Q: What does r2SCAN+U give for Mg2MnWO6 [R3]?
A: The mh (∥ ab) is 4.7 m0.

Task: estimate the r2SCAN result for BaTb2PdO5 [P4/mbm].
Answer: mh (∥ ab) 3.6 m0 and c-axis hole effective mass 2.6 m0

Q: What does r2SCAN+rVV10 give for Tl3LaNp2Se6 [C2/m]?
A: The hole effective mass along a is 0.82 m0, the mh* along b is 0.86 m0 and the effective mass of holes along c* is 15 m0.

Task: estimate the r2SCAN+rVV10 result for NaBBr3 [P21/c].
Answer: mh* along b 2.6 m0, mh at 21° to the (100) plane normal 3.1 m0 and hole effective mass along [10−1] 6.5 m0

Task: estimate the r2SCAN+U result for Sr2PbNiO5 [Cmc21].
Answer: c-axis hole effective mass 1.8 m0, hole effective mass along a 4.3 m0 and mh* along b 31 m0

Task: estimate the r2SCAN+rVV10 result for C12H9BrN2 [P-1].
Answer: m*h (14° off [1−11]) 7.6 m0, effective hole mass along a direction 5 degrees from the crystallographic b axis 16 m0 and mh at 18° to the (100) plane normal 30 m0

Q: What does r2SCAN give for GdAmV2O8 [I-4m2]?
A: The c-axis hole effective mass is 15 m0.

Q: What does r2SCAN+rVV10 give for Cs2AmCl4 [I4/mmm]?
A: The mh (∥ ab) is 2.0 m0.

Task: estimate the r2SCAN+rVV10 result for α-lanthanum sesquisulfide.
Answer: c-axis hole effective mass 0.61 m0, hole effective mass along a 1.1 m0 and mh* along b 2.2 m0

Q: What does r2SCAN+rVV10 give for C24H30Dy2O18P6 [P-1]?
A: The effective hole mass along a direction 3 degrees from the crystallographic b axis is 2.1 m0, the m*h (4° off [10−1]) is 26 m0 and the m*h (22° off [1−11]) is 34 m0.

Task: estimate the r2SCAN+rVV10 result for TaCl4F [I-4].
Answer: mh (∥ ab) 31 m0 and c-axis hole effective mass 38 m0

Task: estimate the r2SCAN result for Ca4Mg3H14 [P-62m].
Answer: mh (∥ ab) 2.4 m0 and c-axis hole effective mass 0.69 m0

Task: estimate the r2SCAN result for YZnSbO [P4/nmm].
Answer: mh (∥ ab) 0.23 m0 and c-axis hole effective mass 2.3 m0

Q: What does r2SCAN+rVV10 give for RbAgTmCl5 [C2/c]?
A: The hole effective mass perpendicular to the bc plane is 2.3 m0, the mh* along b is 3.2 m0 and the c-axis hole effective mass is 4.4 m0.

Task: estimate the r2SCAN+rVV10 result for Na2CaGeCl6 [R3].
Answer: mh (∥ ab) 4.3 m0 and c-axis hole effective mass 6.7 m0

Q: What does r2SCAN+U give for K3Ta2MoO9 [C2/m]?
A: The m*h (19° off [10−1]) is 1.0 m0 and the mh* along b is 1.2 m0.